Calculated properties

Task: estimate the rev-vdW-DF2 result for phosphorus occupying one selenium site in a single layer of 2H-WSe2 in vacuum with both in-plane lattice constants expanded by 4% (remark: a lower bound, as the guest's own compounds aren't counted; not checked against measurements).
Answer: formation energy when neutral (W-rich, with P from black P) 0.59 eV and formation energy when neutral (Se-rich, with P from black P) 1.27 eV

Q: What does r2SCAN+rVV10 give for Ca-for-Mo substitution in a freestanding 2H-phase MoS2 monolayer (remark: not checked against measurements)?
A: The formation energy when neutral (from fcc Ca and bcc Mo) is 2.97 eV.